Within HSE06 with spin-orbit coupling, TlBaO2Br (C2/m) is found to have an offset of the lowest direct bandgap above the fundamental bandgap (HSE06 hybrid functional with spin–orbit interaction) of 0.35 eV and a spin–orbit lowering of the HSE06 gap E$_{g}$ of 0.00 eV.
cubic AuBe$_{2}$ (Fd$\bar{3}$m) was studied in r²SCAN, where its ρ equals 10.86 g/cm^3, its signed distance to the hull of all other phases (positive above) equals 9 meV per atom, its cohesive energy equals 3.79 eV per atom and its DOS(E$_{F}$) equals 0.12 per eV per atom.
Within r²SCAN, monoclinic Ta$_{3}$Co$_{4}$Si$_{2}$ (Cm) is found to have a magnetic moment per atom of 0.00 μB/atom.
trigonal GaHfTaO$_{6}$ (P312) was studied in r²SCAN+rVV10, where its ρ equals 8.64 g/cm^3, its signed distance to the hull of all other phases (positive above) equals 78 meV per atom and its cohesive energy equals 6.95 eV per atom.